compound  symmetry  system  method  remark  result
ordered Ge0.25Si0.75O2  P-4  aluminum on the silicon site (Al_Si) (site 2 of 2), 1 out of 6  PBEsol  -  energy of substitution 2.7 eV
GeBi2S2Te2  -  selenium on the sulfur site (Se_S) (6-fold site) in a sheet, 1 out of 8  PBEsol  doubtful  ionization potential (IP) 5.3 eV
InGaS2  P-3m1  sheet, 3 layers  HSE06@PBE  doubtful  electron affinity χ 4.0 eV
ordered Al0.2Sc0.8N (100) surface  I4/m  10.4 Å thick  PBEsol  -  average distance from each atom to its closest neighbor 2.087 Å; film thickness t from the outermost nuclear positions 9.802 Å; shortest interatomic distance 1.966 Å